PBE0-D3(BJ) gives gaseous [Pb(NMe2)2]2 a minimum Pb-N distance from the central atom to a ligand of 2.156 Å, a max. Pb-N bond length (central atom to ligand) of 2.385 Å, an IAO atomic charge at the Pb centre of 0.70 e, a Bader charge of the central Pb atom of 1.07 e and a M···M distance (M = central atom) of 3.578 Å.